Formula  System  Functional  Remark  Result
an isolated pair of neutral Cs and Hf atoms  lowest electronic state found, head-on collision, by centre-of-mass energy  scalar-relativistic LDA  not checked against measurements  distance of closest approach r_0 at E = 300 eV 1.004 Å; distance of closest approach r_0 at E = 1000 eV 0.747 Å; distance of closest approach r_0 at E = 3000 eV 0.552 Å
neutral P atom interacting with a neutral Lu atom in vacuum  head-on approach along the lowest potential curve found, at the stated c.m. energy  scalar-relativistic ωB97M-V  not checked against measurements  distance of closest approach r_0 at E = 1 eV 1.811 Å; distance of closest approach r_0 at E = 3 eV 1.726 Å; distance of closest approach r_0 at E = 10 eV 1.546 Å; distance of closest approach r_0 at E = 30 eV 1.306 Å; distance of closest approach r_0 at E = 100 eV 1.040 Å; distance of closest approach r_0 at E = 300 eV 0.798 Å
neutral Ge atom interacting with a neutral Nb atom in vacuum  head-on approach along the lowest potential curve found, at the stated c.m. energy  scalar-relativistic LDA  not checked against measurements  distance of closest approach r_0 at E = 1000 eV 0.615 Å; distance of closest approach r_0 at E = 3000 eV 0.4378 Å
neutral Ge atom interacting with a neutral Lu atom in vacuum  head-on approach along the lowest potential curve found, at the stated c.m. energy  scalar-relativistic LDA  not checked against measurements  distance of closest approach r_0 at E = 1000 eV 0.659 Å; distance of closest approach r_0 at E = 3000 eV 0.483 Å
neutral Ni atom interacting with a neutral Sn atom in vacuum  head-on approach along the lowest potential curve found, at the stated c.m. energy  scalar-relativistic Hartree-Fock  not checked against measurements  distance of closest approach r_0 at E = 1000 eV 0.620 Å; distance of closest approach r_0 at E = 3000 eV 0.4481 Å
neutral Ga atom interacting with a neutral W atom in vacuum  head-on approach along the lowest potential curve found, at the stated c.m. energy  scalar-relativistic r2SCAN  not checked against measurements  distance of closest approach r_0 at E = 300 eV 0.881 Å; distance of closest approach r_0 at E = 1000 eV 0.660 Å; distance of closest approach r_0 at E = 3000 eV 0.485 Å
an isolated pair of neutral Ne and Os atoms  lowest electronic state found, head-on collision, by centre-of-mass energy  scalar-relativistic LDA  not checked against measurements; lacks spin-orbit coupling, which matters here  distance of closest approach r_0 at E = 1 eV 2.006 Å; distance of closest approach r_0 at E = 3 eV 1.721 Å; distance of closest approach r_0 at E = 10 eV 1.442 Å; distance of closest approach r_0 at E = 30 eV 1.204 Å; distance of closest approach r_0 at E = 100 eV 0.948 Å
neutral K atom interacting with a neutral W atom in vacuum  head-on approach along the lowest potential curve found, at the stated c.m. energy  scalar-relativistic PBE0  not checked against measurements  distance of closest approach r_0 at E = 300 eV 0.841 Å; distance of closest approach r_0 at E = 1000 eV 0.606 Å; distance of closest approach r_0 at E = 3000 eV 0.4297 Å